When a neutral vacant Zn site in Pd6CuZn2 (Fmmm, #69) (27-atom cell, from the pure elements) is calculated with DFT-r2SCAN, the formation energy is 2.6 eV.

We ran DFT-HSE06 on W substituting for Ta (12-fold site) in Ta3B2 (P4/mbm) (1 in 18) and found that its density of states within about 0.4 eV of the Fermi level is 0.199 states/eV per atom.

We ran PBEsol+DMFT on RhPd5 (P4/mmm, #123) and found that its calculated band gap is 0.0 eV.

We ran r2SCAN+D4 on N-site F in w-BN (P6_3mc, #186) (1 in 36) and found that its substitution energy is 7.2 eV.